Calculated properties

When the N_B–O_N complex in h-boron nitride (at the measured lattice, charge 0, spin 1/2, about Cs symmetry, nucleus: B with 3 N at 1.43 to 1.44 Å, 2.43 Å from the atom with the most spin, mean of 2 alike) is calculated with HSE (remark: in a test radical the isotropic part was over 25% off the all-electron value), the smallest-magnitude principal value of the ¹¹B hyperfine tensor is 9.47 MHz, the principal ¹¹B hyperfine coupling constant with the second-largest absolute value is 10.5 MHz, the ¹¹B hyperfine tensor eigenvalue of largest magnitude is 18.3 MHz and the core contribution to A_iso(¹¹B) is -1.74 MHz.